We ran r²SCAN+rVV10 on the reaction NH3(g) → NH2* + H* (dissociative adsorption; NH2 goes to the Ga atom and H to the N atom) at two bonded surface atoms (bare Ga and bare N) on clean GaN(10-10), strained by +3.0% in its plane (1.40 nm² cell) and found that its net Bader charge of the reacting Ga atom at the saddle point is 1.67 e and its net Bader charge of the reacting H atom at the saddle point is 0.49 e.